Computed values

## CH3 adsorbed on Si-terminated ZrSi2(021) (axes c < a < b)
r2SCAN+rVV10//rev-vdW-DF2 results
remark: the same calculation in rev-vdW-DF2 missed its lab check
adsorption energy E_ads (negative = bound): -2.79 eV
formation energy referenced to gas-phase CH₄ and H₂: -0.45 eV

## adsorbed H₂S on bare Re(0001), associative (non-dissociative) adsorption at 0.95 nm⁻²
r2SCAN+rVV10 results
remark: this method missed its lab check; at best metastable, as a reacted form is lower in r2SCAN+rVV10
adsorption energy (negative if bound): -1.27 eV

## Mo(C₆H₆)₂/Mo(111)
RPBE//rev-vdW-DF2 results
remark: the same calculation in rev-vdW-DF2 missed its lab check
adsorption energy E_ads (negative = bound): 0.27 eV
formation energy w.r.t. Mo(s) + CH₄(g) + H₂(g): 16.12 eV

## trimethyl(pyrrolidino)silane adsorbed on bare monoclinic WO3(001), associative (non-dissociative) adsorption at 0.92 nm⁻²
RPBE-D3//r2SCAN+rVV10 results
remark: not checked against measurements; the gap nearly closes, so it's sensitive to the cell and method; at best metastable, as a reacted form is lower in r2SCAN+rVV10
adsorption energy (negative if bound): -1.32 eV